DFT results

Calculations on Pb3Ge4S3Se4 (R3m) with BLYP yield a calculated smallest direct gap of 0.903 eV. Calculations on Mo2S2SeTe (Cm) (+2% biaxial strain in the (100) plane, other dimensions held) with HSEsol yield a calculated smallest direct gap of 1.556 eV. Calculations on AuBa2As (R-3m) with HSE06 hybrid DFT yield a calculated smallest direct gap of 1.113 eV. With GGA-PBEsol, we obtain for InK2H5 (P4/mmm) a calculated smallest direct gap of 1.362 eV. Calculations on Ca2NaSbO (P4/mmm) (on the lattice of NaCa2AsO) with mBJ yield a calculated smallest direct gap of 1.044 eV. With LAK, we obtain for Al5N2P3 (R3m) a calculated smallest direct gap of 0.652 eV. Calculations on KAg3ZrSe4 (P-43m) with DD-r2SCANH yield a calculated smallest direct gap of 3.448 eV. With r2SCAN0, we obtain for In2Al2As3Bi (Amm2) a calculated smallest direct gap of 0.664 eV. Calculations on MgHgO2 (R-3m) (-1.2% uniaxial strain along [0001]) with DD-RSH-CAM yield a calculated smallest direct gap of 4.631 eV. With DFT-LDA, we obtain for CdCaPH (P63mc) a calculated smallest direct gap of 1.218 eV. With GGA-PBEsol, we obtain for HgPb2Mg3S6 (P3m1) (on the lattice of Mg3Cd2HgS6) a calculated smallest direct gap of 1.171 eV. With B1WC, we obtain for TiZrSi2O8 (Immm) a calculated smallest direct gap of 2.704 eV. Calculations on CdCaOSe (P63mc) with MS1 yield a calculated smallest direct gap of 1.621 eV. With HSE06 hybrid DFT, we obtain for Al2GaP2Sb (I-4m2) (-3.6% uniaxial strain along [001]) a calculated smallest direct gap of 1.637 eV. Calculations on ZnCdTl2F6 (P4/mmm) (-1.2% biaxial strain in the (001) plane) with DD-RSH-CAM+SOC yield a calculated smallest direct gap of 6.531 eV. Calculations on rhombohedral double perovskite BiBa2SbO6 with HSE06 hybrid DFT yield a calculated smallest direct gap of 4.026 eV. Calculations on ordered Sc0.5Ga0.5N (P-3m1) with PBEsol0 yield a calculated smallest direct gap of 2.706 eV. Calculations on TaTlNa2Se4 (I-42m) with HSE06 hybrid DFT yield a calculated smallest direct gap of 2.570 eV. Calculations on GaBAs2 (P-4m2) (at 9 GPa) with r2SCAN+D3(BJ) yield a calculated smallest direct gap of 0.812 eV. With r2SCAN meta-GGA, we obtain for TaFe2Al (Fm-3m) (on the lattice of VFe2Al) a calculated smallest direct gap of 0.760 eV. With LMBJ, we obtain for ScCa2O3Cl (P4/nmm) (on the lattice of Sr2ScO3Cl) a calculated smallest direct gap of 5.638 eV. With HSE06 hybrid DFT, we obtain for RuMgGe2O6 (C2/m) (remark: doubtful) a calculated smallest direct gap of 1.799 eV. With evGW0@r2SCAN, we obtain for B2PSb (R3m) a calculated smallest direct gap of 1.807 eV. With DFT-LDA, we obtain for MgNaRbSe2 (I-4m2) a calculated smallest direct gap of 1.940 eV.